Calculated properties

crystal; theory; remark; result
P4/mmm TiAl (110) on P4₂/mnm GeO₂ (100); r2SCAN+rVV10; this method failed a lab check: work of separation; work of separation (WoS) 3.76 J m-2
P42/mnm V8N(100) on R3m GeTe(11-20); r2SCAN+rVV10; this method failed a lab check: work of separation; work of separation (WoS) 2.90 J m-2
Immm V₃B₄ (001) on Pm3̄m RuAl (100); r2SCAN+rVV10; -; "work of separation (WoS) 8.55 J m-2; shortest interfacial contact distance 2.27 Å; Φ(V₃B₄) − Φ(RuAl) -0.156 eV"
Pnnm RuP₂ (101) on P4₂/nmc HfO₂ (001); r2SCAN+rVV10; -; "work of separation (WoS) 1.24 J m-2; shortest interfacial contact distance 1.70 Å; interface dipole 0.437 eV"
Im-3m W(110) on Pnma Pd3B(001); r2SCAN+rVV10; -; "work of separation (WoS) 4.37 J m-2; shortest interfacial contact distance 2.17 Å; Φ(W) − Φ(Pd₃B) 0.0205 eV"
Fm-3m NdTe(100) on Pmc21 AlGaN2(010) [wurtzite (10-10)]; r2SCAN+rVV10; this method failed a lab check: work of separation; work of separation (WoS) 1.35 J m-2
I4/mcm Mo₂B (001) on F4̄3m GaP (110), lattice match 2; r2SCAN+rVV10; this method failed a lab check: work of separation; work of separation (WoS) 3.57 J m-2
P2₁/c HfO₂ (101̄) on P2₁/m TiS₃ (001); r2SCAN+rVV10; -; "work of separation (WoS) 0.532 J m-2; shortest interfacial contact distance 2.89 Å; interface dipole 0.789 eV"